r2SCAN molecular dynamics gives one impact of a neutral 25 eV H atom on pristine TiN(100) (incident along the normal, on a line that passes 1.08 Å from N at the top and 1.12 Å from Ti 0.2 Å below the top, slab at 0 K, depths below the host's highest atom, negative above it) (remark: the total energy wasn't well conserved; one trajectory, not a mean; leaves out the loss to the electrons, which may be larger) a kinetic energy of the slab (at 68.5 fs) of 7.87 eV.